| formula | space group | system | theory | remark | isotropic component of the germanium-73 hyperfine tensor [MHz] | ⁷³Ge axial hyperfine parameter b (defined by A∥ = a + 2b) [MHz] |
|---|---|---|---|---|---|---|
| rutile GeO2 | P42/mnm | vacancy of Ge, charge -3, spin 1/2, about C1 symmetry, nucleus: Ge with 6 O at 1.76 to 1.98 Å, 4.33 Å from the atom with the most spin | PBEsol on HSE06 geometries | the isotropic part lacks core polarization | 2.07 | 0.01 |
| zinc-blende SiGe | - | interstitial Cu atom, an ordered alloy, charge 0, spin 1/2, about Td symmetry, nucleus: Ge with 4 Si at 2.40 to 2.43 Å and 1 Cu at 2.80 Å, 2.8 Å from the atom with the most spin, mean of 6 alike | DD-PBE0 on HSE06 geometries | probably depends on the cell's size; the isotropic part lacks core polarization | -12.2 | -0.04 |